| Compound | Space group | Functional | Result |
|---|---|---|---|
| ZnAl2Se4 | I-4 | the study of doping limits (r²SCAN+rVV10, against HSE06's band edges) | n-type dopability limit below the conduction-band minimum (CBM) 0.49 eV; VBM-referenced Fermi energy at the hole-doping limit 0.86 eV; max(n-type doping limit below CBM, p-type doping limit above VBM) 0.86 eV |
| CaAgP | P-62m | the study of doping limits (r²SCAN, against HSE06's band edges) | n-type dopability limit below the conduction-band minimum (CBM) -0.21 eV; VBM-referenced Fermi energy at the hole-doping limit -0.86 eV |
| Ca11Si9As16 | No. 1 | the study of doping limits (r²SCAN, against HSE06's band edges) | n-type dopability limit below the conduction-band minimum (CBM) 1.792 eV; VBM-referenced Fermi energy at the hole-doping limit 0.45 eV |
| Ag2CdSnSeS3 | No. 8 | the study of doping limits (r²SCAN, against HSE06's band edges) | n-type dopability limit below the conduction-band minimum (CBM) -0.007 eV; VBM-referenced Fermi energy at the hole-doping limit 0.35 eV |
| Sr4Se3S | No. 166 | the study of doping limits (r²SCAN+rVV10, against HSE06's band edges) | n-type dopability limit below the conduction-band minimum (CBM) -1.42 eV; VBM-referenced Fermi energy at the hole-doping limit -0.51 eV; lesser of the p-type doping limit above E_V and the n-type doping limit below E_C -1.42 eV |
| Ag2InAlSe4 | No. 82 | the study of doping limits (r²SCAN, against HSE06's band edges) | n-type dopability limit below the conduction-band minimum (CBM) 0.21 eV; VBM-referenced Fermi energy at the hole-doping limit 0.07 eV |
| AgAlGeSe4 | No. 82 | the study of doping limits (r²SCAN+rVV10, against HSE06's band edges) | n-type dopability limit below the conduction-band minimum (CBM) 0.76 eV; VBM-referenced Fermi energy at the hole-doping limit 0.52 eV; max(n-type doping limit below CBM, p-type doping limit above VBM) 0.76 eV |
| HoH2I | R-3m | the study of doping limits (r²SCAN+rVV10, against HSE06's band edges) | n-type dopability limit below the conduction-band minimum (CBM) -0.24 eV; VBM-referenced Fermi energy at the hole-doping limit 0.54 eV; lesser of the p-type doping limit above E_V and the n-type doping limit below E_C -0.24 eV |
| Cd3ZnS4 | No. 215 | the study of doping limits (r²SCAN, against HSE06's band edges) | n-type dopability limit below the conduction-band minimum (CBM) -0.71 eV; VBM-referenced Fermi energy at the hole-doping limit 0.04 eV; max(n-type doping limit below CBM, p-type doping limit above VBM) 0.04 eV |
| AgInTeSe | I212121 | the study of doping limits (r²SCAN+rVV10, against HSE06's band edges) | n-type dopability limit below the conduction-band minimum (CBM) 0.04 eV; VBM-referenced Fermi energy at the hole-doping limit 0.08 eV; max(n-type doping limit below CBM, p-type doping limit above VBM) 0.08 eV |
| Al2CS | No. 122 | the study of doping limits (r²SCAN, against HSE06's band edges) | n-type dopability limit below the conduction-band minimum (CBM) -0.77 eV; VBM-referenced Fermi energy at the hole-doping limit 1.17 eV |
| spinel MgSc2Se4 | Fd-3m | the study of doping limits (r²SCAN, against HSE06's band edges) | n-type dopability limit below the conduction-band minimum (CBM) -0.34 eV; VBM-referenced Fermi energy at the hole-doping limit -0.02 eV; lesser of the p-type doping limit above E_V and the n-type doping limit below E_C -0.34 eV |
| SrZn7O8 | No. 156 | the study of doping limits (r²SCAN, against HSE06's band edges) | n-type dopability limit below the conduction-band minimum (CBM) -1.25 eV; VBM-referenced Fermi energy at the hole-doping limit 0.77 eV |
| Li2PbGeS4 | No. 121 | the study of doping limits (r²SCAN+rVV10, against HSE06's band edges) | n-type dopability limit below the conduction-band minimum (CBM) 1.06 eV |
| GaAlP2 | No. 115 | the study of doping limits (r²SCAN+rVV10, against HSE06's band edges) | n-type dopability limit below the conduction-band minimum (CBM) -0.50 eV; VBM-referenced Fermi energy at the hole-doping limit -0.27 eV; max(n-type doping limit below CBM, p-type doping limit above VBM) -0.27 eV |
| Cu2Al2Te3Se | C2 | the study of doping limits (r²SCAN+rVV10, against HSE06's band edges) | n-type dopability limit below the conduction-band minimum (CBM) 1.20 eV; VBM-referenced Fermi energy at the hole-doping limit -0.22 eV; lesser of the p-type doping limit above E_V and the n-type doping limit below E_C -0.22 eV |